First-principles data

LiScI4 (No. 10) was studied in rVV10, where its lowest optical phonon at the zone centre (negative if imaginary) equals 49.02 cm⁻¹.
Zr5Ru3 (No. 123) ([110] axis strained uniaxially by -1.5%) was studied in DFT-r2SCAN, where its volume equals 18.5 Å³/atom.